| Formula | System | Theory | Remark | Harmonic wavenumber [cm-1] |
|---|---|---|---|---|
| α-cristobalite SiO2(101) with 4.9 single silanols per nm² | gain peak (mostly the O-H stretch of OH bonded to Hf and Si) in the infrared difference spectrum (after less before, reacting groups only, field normal to the surface, 20 cm-1 line width) of the step Hf-O-H* + SiCl4 → Hf-O-SiCl3* + HCl (earlier: HfCl4 binds at O-H and loses Cl as HCl, then H2O replaces the grafted group's Cl with OH, releasing HCl (three times)), 1.6 nm² cell | r²SCAN+rVV10 | such values missed their lab check in r2SCAN+rVV10; the product may have lower forms | 3708 |
| clean, 2×1-reconstructed (001) face of silicon | band of the scissor of SiH2 bonded to Ge and Si (one mode per cell) at the reacting site after the step Si2H6(g) → Si2H5* + H* (at neighbouring atoms of two dimers in one row (bare Si and bare Ge)), 2.4 nm² surface cell | GGA-PBEsol | the product may have lower forms | 845 |